Computed values

formula & space group & system & experiment & method & remark & result \\
\hline
K3TeF & Pm-3m & - & - & WC & - & hole effective mass (harmonic mean over directions) 0.674 m₀ \\
U2Ta & P6/mmm & - & - & PET-MAD-S 1.6 (machine-learned potential) & - & second-order elastic constant C44 27.40 GPa; Hill-averaged Poisson ratio 0.381; polycrystalline longitudinal sound velocity 2.816 km s⁻¹; S-wave velocity of the polycrystalline material 1.235 km s⁻¹; Debye temperature ΘD from the average sound velocity 155.2 K \\
InGa2AlAs4 & P-42m & - & - & SOGGA11 & - & formation energy per atom -0.31 eV atom⁻¹ \\
CoAl4Ni2Cu & P4mm & - & - & PBEsol & - & K0 164 GPa \\
AgSc2CSn & P4/mmm & on the lattice of MgSc2CSn & - & BEEF-vdW & - & second-order elastic constant C33 174.3 GPa; second-order elastic constant C44 44.88 GPa; Hill-averaged Poisson ratio 0.261; polycrystalline longitudinal sound velocity 5.265 km s⁻¹; S-wave velocity of the polycrystalline material 2.994 km s⁻¹; Debye temperature ΘD from the average sound velocity 376.0 K \\
monoclinic Na2Co2TeO6 & - & - & - & MACE-MPA-0 (machine-learned potential) & - & VRH shear modulus G 30.84 GPa; Young's modulus (Voigt–Reuss–Hill average) 81.16 GPa; Hill-averaged Poisson ratio 0.316; polycrystalline longitudinal sound velocity 4.992 km s⁻¹; S-wave velocity of the polycrystalline material 2.590 km s⁻¹; Debye temperature ΘD from the average sound velocity 369.7 K \\
Au6CuAl2 & C2/m & +3.6% biaxial strain in the (001) plane & - & r2SCAN & doubtful & lattice constant c 7.544 Å; density ρ 14.22 g/cm³; longest Al–neighbour distance in the first coordination sphere 3.252 Å; (001) out-of-plane strain -4.039 % \\
Li2TlGaSe4 & Fmm2 & - & - & PBEsol & - & density ρ 5.089 g/cm³; ⟨dNN⟩ 2.469 Å \\
gray arsenic & - & +2.4% biaxial strain in the (0001) plane, other dimensions held & unstrained As (amorphous): band gap = 1.18 eV (300 K) & r2SCAN+rVV10 & - & calculated band gap 0.00 eV \\
ZrRuSi & P-62m & +1.2% shear strain between [1-100] and [0001] & - & LDA & - & DOS within ~0.2 eV of EF 0.472 states/eV per atom \\
Rb2Au2SeS5 & C2 & - & - & r2SCAN & - & effective mass of electrons 0.64 m₀ \\
KYNb2O6 & I-42m & - & - & MACE-MPA-0 (machine-learned potential) & - & formation energy per atom -2.73 eV atom⁻¹ \\
Cs3OsO4 & I4/mmm & - & - & PBEsol+SOC & - & total magnetic moment per atom 0.12 Bohr magnetons per atom \\
NiCu4Al2 & R-3m & +2.4% uniaxial strain along [11-20] & - & PBEsol & - & average volume per atom 12.2 Å3/atom \\
YCr2Si2 & I4/mmm & - & - & AM05 & - & average volume per atom 15.7 Å3/atom \\
1T-niobium disulphide & - & -1% uniaxial strain along [11-20] & - & r2SCAN+D3(BJ) & - & DOS within ~0.2 eV of EF 0.578 states/eV per atom; Fermi-surface average of vF 4.644 10⁵ m/s; strain energy 0.918 meV/atom; longitudinal stress in uniaxial tension (+) or compression (−) -1.510 GPa \\